First-principles data

Ta (space group Im-3m), interstitial Si
functional: r2SCAN meta-GGA
partial charge on silicon from Bader analysis: -1.25 e
local magnetic moment on Si: 0.0 μB
relaxation volume ΔV_rel: 21.5 Å³
shortest Si-Ta interatomic distance: 2.31 Å

alpha-Al2O3 (space group R-3c), Ni on Al's site, charge +1, atom: O with 3 Al at 1.88 to 2.00 Å and 1 Ni at 1.90 Å, 1.9 Å from the defect
functional: PBEsol ΔSCF on r²SCAN geometries
remark: such values missed their lab check
O 1s core-level shift relative to the perfect crystal: 0.50 eV